[SevenNet-l3i5 (machine-learned potential)] trigonal LiBaBiCl6 in No. 149: shear modulus (Hill average) = 6.48 GPa, Young's modulus (Hill average) = 17.66 GPa, elastic constant C11 = 31.19 GPa, elastic constant C12 = 18.87 GPa, elastic constant C13 = 16.10 GPa, elastic constant C33 = 27.73 GPa
[LDA] trigonal Sn5Ge3Si4 in No. 156: shear modulus (Hill average) = 33.82 GPa, Young's modulus (Hill average) = 85.97 GPa, elastic constant C11 = 105.8 GPa, elastic constant C12 = 49.68 GPa, elastic constant C13 = 27.27 GPa
[PET-OMAD-S (machine-learned potential)] orthorhombic Sc3CP in No. 63: shear modulus (Hill average) = 76.26 GPa, Young's modulus (Hill average) = 184.5 GPa, Poisson's ratio (Hill average) = 0.210, longitudinal speed of sound in a polycrystal = 7.517 km/s, transverse speed of sound in a polycrystal = 4.557 km/s, elastic Debye temperature = 594.0 K
[PET-OMat-S (machine-learned potential)] HfIrSn in F-43m: shear modulus (Hill average) = 19.18 GPa, Young's modulus (Hill average) = 54.98 GPa, elastic constant C11 = 183.5 GPa, elastic constant C12 = 113.5 GPa, elastic constant C44 = 12.53 GPa, Poisson's ratio (Hill average) = 0.433